First-principles data

Crystal  System  Method  Remark  Transition-state destabilisation relative to the clean surface, both energies referenced to the gas (positive = less stable) [eV]
HCOOH* → CHOH* + O* on Ru(101̄5) precovered with 2.2 tmm nm⁻²  1.35 nm² cell, tmm: trimethylenemethane  optB88-vdW//rev-vdW-DF2  the same calculation in rev-vdW-DF2 missed its lab check on clean surfaces' barriers; the layer has a lower arrangement that the search missed; counts from the reactant's rearranged layer; the search may have missed a lower arrangement of the layer  0.00